First-principles data

CoSi₂ (cobalt disilicide) (space group No. 225), cleavage through a sheet of Al on Si sites in the (111) plane, fluorite-type structure, 2.05 Al per nm² or 1 per 4 primitive cells of the plane, neutral cell, cut between atomic planes 1.53 Å apart, with Si outermost on both sides by r2SCAN meta-GGA => unrelaxed W_sep at large separation 3.522 J/m2
Ru (ruthenium) (space group No. 194), cleavage through a sheet of Pb on Ru sites in the (0001) plane, 3.95 Pb per nm² or 1 per 4 primitive cells of the plane, neutral cell, cut between atomic planes 2.13 Å apart by r2SCAN meta-GGA (remark: r2SCAN probably overstates the clean faces' magnetism) => unrelaxed separation energy at an opening displacement of 0.25 Å 0.373 J/m2, unrelaxed separation energy at an opening displacement of 0.45 Å 0.920 J/m2, unrelaxed separation energy at an opening displacement of 0.52 Å 1.125 J/m2, unrelaxed separation energy at an opening displacement of 0.65 Å 1.502 J/m2, unrelaxed separation energy at an opening displacement of 0.9 Å 2.174 J/m2, unrelaxed separation energy at an opening displacement of 1.4 Å 3.167 J/m2
TaN (tantalum nitride) (space group No. 187), cleavage through a sheet of O on N sites in the (10-10) plane, WC-type structure, 2.95 O per nm² or 1 per 4 primitive cells of the plane, neutral cell, cut between atomic planes 1.70 Å apart, with N outermost on one side and Ta on the other by r2SCAN meta-GGA (remark: r2SCAN probably overstates the clean faces' magnetism) => unrelaxed separation energy at an opening displacement of 0.25 Å 0.655 J/m2, unrelaxed separation energy at an opening displacement of 0.45 Å 1.692 J/m2, unrelaxed separation energy at an opening displacement of 0.52 Å 2.092 J/m2, unrelaxed separation energy at an opening displacement of 0.65 Å 2.827 J/m2, unrelaxed separation energy at an opening displacement of 0.9 Å 4.051 J/m2, unrelaxed separation energy at an opening displacement of 1.4 Å 5.235 J/m2